Formula  Space group  Case  Method  Remark  Substitution energy [eV]
Sc5Ge3  P6_3/mcm  tungsten replacing scandium (8-fold site), 1 in 20  SOGGA11  -  2.13
Sn2GeSi9  P1  aluminum replacing tin (next to 2 Ge and 2 Si), 1 in 4  PBEsol  doubtful  0.03
Mo2V2S7Se  P3m1  scandium replacing molybdenum (site 1 of 2), 1 in 6  MACE-MPA-0 (machine-learned potential)  doubtful: it includes the strain energy of another functional's geometry  -0.35
Mg2CdZn2O5  I-4m2  gold replacing magnesium, 1 in 10  BEEF-vdW  doubtful: it includes the strain energy of another functional's geometry  6.74
CdHg3SeTe3  Amm2  indium replacing mercury (next to 1 Se and 3 Te), 1 in 12  MACE-MPA-0 (machine-learned potential)  -  -0.24
In5GaSb6  Cm  Te substituting for Sb (site 4 of 6), 1 in 18  r2SCAN  doubtful  -0.16
WSeTe  Pmmn  Bi substituting for Se, 1 in 8  LDA  doubtful: it includes the strain energy of another functional's geometry  2.30
MgAl2Se4  P-42m  sulfur replacing selenium, 1 in 16  r2SCAN+D4  doubtful: it includes the strain energy of another functional's geometry  -0.49
Pd5SnSi  P4/mmm  zinc replacing silicon, 1 in 4  PBEsol  -  1.89
Pd2NiAg3Sn2  Pm  Au substituting for Pd (site 2 of 2), 1 in 8  PBEsol  -  0.50
WC-type NbN  -  molybdenum replacing niobium, 1 in 18  LDA  doubtful: it includes the strain energy of another functional's geometry  1.27
HfCr2Al5  C2/m  niobium replacing hafnium, 1 in 4  MS-B86bl  doubtful: it includes the strain energy of another functional's geometry  -2.34
Ir3PtGa4  P4/mmm  Hg substituting for Ga (14-fold site), 1 in 16  r2SCAN  -  2.39
cubic TiS2  Fd-3m  phosphorus replacing titanium, 1 in 16  PBEsol  -  3.70
Sb2AsS2  C2/m  lead replacing arsenic, 1 in 6  HSE06+D3(BJ)  doubtful: it includes the strain energy of another functional's geometry  1.16
Ir3Co  P-6m2  nickel replacing cobalt, 1 in 9  vdW-DF2  doubtful: it includes the strain energy of another functional's geometry  0.15